{"compound": "Cs2Li2Al3Cl13", "space_group": "No. 1", "method": "HSE06", "computed VBM–CBM gap [eV]": 6.49}
{"compound": "chalcopyrite magnesium germanium diphosphide", "method": "HSE06", "computed VBM–CBM gap [eV]": 2.10, "experiment": "MgGeP2 (sphalerite, F-43m): band gap = 2.0 eV"}
{"compound": "Cu2ZnSnS4 (copper zinc tin sulphide)", "space_group": "No. 6", "method": "HSE06", "computed VBM–CBM gap [eV]": 0.21}
{"compound": "LiSrNbO4", "space_group": "No. 82", "method": "HSE06", "computed VBM–CBM gap [eV]": 6.48}